Calculated properties

1. C$_{10}$H$_4$Cl$_2$N$_4$S$_4$ in P2$_1$/c, No. 14: rVV10 formation energy per atom 0.04 eV per atom
2. CaZrSO$_6$ in P312, No. 149: DFT-r2SCAN formation energy per atom -2.36 eV per atom